We ran r2SCAN on orthorhombic Co1 O5 Tl1 Y2 (Immm) and found that its average volume per atom is 13.0 Å³/atom.

When monoclinic Cl3 K1 Ti1 (C2/c) is calculated with r2SCAN+U+rVV10, the average volume per atom is 25.4 Å³/atom.